When Zr2GaN (space group R3m) is calculated with r2SCAN meta-GGA, the colour CIELAB (L*) is 76, the colour CIELAB (a*) is -1, the colour CIELAB (b*) is 1 and the colour CIELAB (C*) is 1.

When niobium triselenide (NbSe3) (space group P21/m) is calculated with r2SCAN+rVV10, the colour CIELAB (L*) is 65, the colour CIELAB (a*) is 9, the colour CIELAB (b*) is -1 and the colour CIELAB (C*) is 9.

When BaCaPd2In2 (space group P-3m1) is calculated with r2SCAN meta-GGA, the colour CIELAB (L*) is 81, the colour CIELAB (a*) is 1, the colour CIELAB (b*) is 12 and the colour CIELAB (C*) is 12.

We ran r2SCAN meta-GGA on CuIrNiBa (space group R3m) and found that its colour CIELAB (L*) is 77, its colour CIELAB (a*) is 0.00, its colour CIELAB (b*) is -2 and its colour CIELAB (C*) is 2.

We ran r2SCAN meta-GGA on ZnCu2Ti (space group Fm-3m) and found that its colour CIELAB (L*) is 71, its colour CIELAB (a*) is -2, its colour CIELAB (b*) is 7 and its colour CIELAB (C*) is 8.

We ran r2SCAN meta-GGA on Zn8Au6Mg (space group R-3) and found that its colour CIELAB (L*) is 81, its colour CIELAB (a*) is 2, its colour CIELAB (b*) is -3 and its colour CIELAB (C*) is 3.

We ran r2SCAN meta-GGA on Sc4La2Ge3O2 (space group I4/mmm) and found that its colour CIELAB (L*) is 70, its colour CIELAB (a*) is -1, its colour CIELAB (b*) is 2 and its colour CIELAB (C*) is 2.

We ran r2SCAN meta-GGA on ZnPtNiSc (space group I-4m2) and found that its colour CIELAB (L*) is 79, its colour CIELAB (a*) is 1, its colour CIELAB (b*) is 10 and its colour CIELAB (C*) is 10.

We ran r2SCAN meta-GGA on In3Zr4 (space group P6/mmm) and found that its colour CIELAB (L*) is 78, its colour CIELAB (a*) is 2, its colour CIELAB (b*) is 4 and its colour CIELAB (C*) is 5.

We ran r2SCAN meta-GGA on Ta2MoCo (space group Fm-3m) and found that its colour CIELAB (L*) is 81, its colour CIELAB (a*) is -1, its colour CIELAB (b*) is 0.00 and its colour CIELAB (C*) is 1.

We ran r2SCAN meta-GGA on Rh3CoY4 (space group P4/mmm) and found that its colour CIELAB (L*) is 73, its colour CIELAB (a*) is 5, its colour CIELAB (b*) is 4 and its colour CIELAB (C*) is 6.

We ran r2SCAN meta-GGA on SnAgCu (space group F-43m) and found that its colour CIELAB (L*) is 83, its colour CIELAB (a*) is 14, its colour CIELAB (b*) is 16 and its colour CIELAB (C*) is 21.